Simulation summary

anatase TiO2 in I41/amd, interstitial Li, in the lowest form on its migration path; r2SCAN (remark: not checked against measurements); lowest principal value of the elastic dipole (positive if it expands the crystal) (charge +1, Fermi level at the valence band top) 2.7 eV; middle principal value of the elastic dipole (positive if it expands the crystal) (charge +1, Fermi level at the valence band top) 5.3 eV; highest principal value of the elastic dipole (positive if it expands the crystal) (charge +1, Fermi level at the valence band top) 5.3 eV
wurtzite ZnO in P63mc, P on O's site, charge 0, spin 1/2, about C1 symmetry, nucleus: O with 4 Zn at 1.96 to 1.98 Å, 3.3 Å from the atom with the most spin; r²SCAN on HSE06 geometries; quadrupole coupling eQVzz/h of ¹⁷O -0.74 MHz; net spin on the atom (in its Voronoi cell) 0.031 electrons
SrTiO3 (perovskite, 8 f.u. cell, 1 Cd in place of Sr), stress-free, space group C2, pseudocubic axes a ≤ b ≤ c; PBEsol (remark: the same calculation in r2SCAN+rVV10 missed its lab check; functionals disagree on whether it's polar; the cell is polar, so this may be a frozen ferroelectric's response; omits the quantum motion that keeps real SrTiO3 non-polar); soft-mode frequency along a 55 cm-1; soft-mode frequency along b 75 cm-1; soft-mode frequency along c 75 cm-1; soft-mode share of the ionic permittivity along a 0.63; soft-mode share of the ionic permittivity along b 0.11; soft-mode share of the ionic permittivity along c 0.11
O vacancy in amorphous In–Ga–Zn–O with a cation ratio In:Ga:Zn of 4:1:1, sample #4, 174 atoms; HSE06 (relaxed in HSE06) + transition-state theory with r²SCAN prefactors (remark: a learned potential made the glass; not checked against measurements; corrected for the glass's own relaxation); log10 of the defect's diffusivity in cm²/s (charge +2, at 100 °C) -21.4; log10 of the defect's diffusivity in cm²/s (charge +2, at 200 °C) -16.9; log10 of the defect's diffusivity in cm²/s (charge +2, at 300 °C) -14.0; log10 of the defect's diffusivity in cm²/s (charge +2, at 400 °C) -11.9
180°-twisted PtS2 bilayer shifted halfway from AbC AcB to AbC BaC stacking, layers pressed together at 1 GPa, registry given from bottom to top, anions as capital letters; r²SCAN+rVV10 (remark: not checked against measurements); energy (enthalpy) relative to AbC AcB stacking 31.32 meV per unit cell; interlayer spacing between the facing atomic planes 2.910 Å
a rearranged form of hydroxylated hexagonal La2O3(0001), with OH, after replacing 0.8 OH per nm² by Br, 1.20 nm² cell; r²SCAN+rVV10 (remark: from a provisional projection); mean ICOHP of the intact back bonds to O before the modification (surface La bonded to 1 Br of the added atoms) -3.16 eV; mean ICOHP of the intact back bonds to O after the modification (surface La bonded to 1 Br of the added atoms) -3.28 eV
gas-phase dissociative electron attachment e⁻ + Co(C2Me2)(CO)(NO) → Co(C2Me2)(CO) + NO⁻, C2Me2: 2-butyne; r²SCAN-D4//ωB97X-D3(BJ) (remark: not checked against measurements); thermochemical threshold energy at 0 K 2.40 eV
α-cristobalite SiO2(101) with 4.9 single silanols per nm², band of the O-H stretch of OH bonded to Si (2 modes per cell) at the reacting site before the step O-H* + SiH2I2 → O-SiH2I* + HI, 1.6 nm² cell; PBEsol (remark: not checked against measurements; rough, from few k-points); infrared intensity (per cell, summed over both in-plane directions) 790 km/mol